Computed values

- MoW₂Nb in No. 71, (010)-oriented surface, 4.5 Å thick: AM05 E_vac − E_F 4.19 eV
- LaY3In2, (110) film, about 9 Å thick ({10-10} on the underlying hexagonal axes), with Al for the outermost In: hybrid DFT (HSE06) E_vac − E_F 3.48 eV
- SnZrS₂Te₂, two-dimensional crystal: DFT (r2SCAN) (remark: doubtful) E_vac − E_F 5.61 eV
- Ni₂VGe, (010) surface slab, thickness t ≈ 8 Å (ordered-cell indices), Pd substitution at the outermost Ni sites: SOGGA E_vac − E_F 4.66 eV
- PtU in No. 166, (11-20)-oriented surface, 5.7 Å thick: hybrid DFT (HSE06) E_vac − E_F 3.48 eV
- Zn₅Pd₂ in No. 127, (100)-oriented surface, 13.1 Å thick: DFT (r2SCAN) E_vac − E_F 4.36 eV
- TaWAu in P4/nmm, (100) surface, 6.6 Å film: hybrid DFT (HSE06) E_vac − E_F 4.12 eV
- CoSnGe in No. 216, (110)-oriented surface, 18.7 Å thick: DFT (r2SCAN) E_vac − E_F 4.60 eV
- Ni₇Ir₃ in No. 12, (100)-oriented surface, 12.6 Å thick: r²SCAN+rVV10 E_vac − E_F 4.76 eV
- In₄Pd in No. 125, (001)-oriented surface, 5.8 Å thick: DFT (r2SCAN) (remark: doubtful: the k-mesh, or the interpolation on it, may be too coarse) E_vac − E_F 4.15 eV
- Ta₂TiGe₂ in No. 127, (100)-oriented surface, 6.7 Å thick: HSEsol E_vac − E_F 4.35 eV
- HfZrS2Te2 in C2/m, sheet, 1 layer: r²SCAN+SOC E_vac − E_F 5.03 eV